Simulation summary

formula, symmetry, case, method, remark, result, measured
24R-silicon carbide, -, "+1.5% uniaxial strain along [0001], other dimensions held", GFN1-xTB (tight binding), -, calculated E_gap 2.1 eV, "unstrained SiC (24R, R3m): band gap 2.73 eV (indirect, exciton energy gap (exciton binding energy not added), low temperature, optical absorption and luminescence)"
InGaAl2O6, Cm, -1% biaxial strain in the (010) plane, r²SCAN, -, average volume per atom 11 Å³ per atom, -
MnFeNiO4, Imma, -, r²SCAN, -, net spin moment 0.1 Bohr magnetons per atom, -
CdMnSe2, C2/m, "+1% biaxial strain in the (010) plane, other dimensions held", PET-OMat-S (machine-learned potential), -, strain-induced change in total energy 1.899 meV/atom; direction-averaged in-plane stress σip (positive for tension) 1.337 GPa, -
SnSb2Se2Te2, -, "two-dimensional crystal, +3.2% uniaxial strain along a shortest lattice vector", RPBE, doubtful, ionisation energy 4.6 eV, -
AlAg, "Pm, #6", -, LDA, -, average DOS within approximately ±0.2 eV of the Fermi level 0.281 states/eV per atom, -
GaIn5Se6, -, "two-dimensional crystal, -1.5% biaxial strain in its plane", r²SCAN, doubtful, E_vac − E_CBM 4.1 eV, -
B2 MnAu, Pm-3m, -3% biaxial strain in the (111) plane, r²SCAN, -, net spin moment 0.0 Bohr magnetons per atom, -
InB5N5P, "P3m1, #156", -, PBE+D3(BJ), -, average volume per atom 10 Å³ per atom, -
MoWFe2O8, "P2, #3", +1.6% biaxial strain in the (010) plane, PBE, -, average DOS within approximately ±0.4 eV of the Fermi level 0.478 states/eV per atom; electron spin polarization in an energy window around EF -99.45 %; largest local spin magnetic moment μ_spin 3.628 μB; strain-induced change in total energy 3.846 meV/atom; direction-averaged in-plane stress σip (positive for tension) 3.587 GPa, -
niobium nitride, "P63mc, #186", -, MACE-MPA-0 (machine-learned potential), -, relative energy E_rel (reference: P63/mmc structure) 335.4 meV/atom, -
VW, Cmmm, -1% biaxial strain in the (001) plane, PBEsol, -, average volume per atom 14 Å³ per atom, -